With SevenNet-0 (machine-learned potential), we obtain for monoclinic SnSiO$_{4}$ (No. 9) (-1% uniaxial strain along [100]) an energy relative to the unstrained cell of 0.154 meV/atom and a uniaxial stress, positive in tension of -0.221 GPa.

With PET-MAD-S 1.6 (machine-learned potential), we obtain for monoclinic PtNiGeSi (No. 11) (+3% uniaxial strain along [010], other dimensions held) an energy relative to the unstrained cell of 7.412 meV/atom and a uniaxial stress, positive in tension of 5.368 GPa.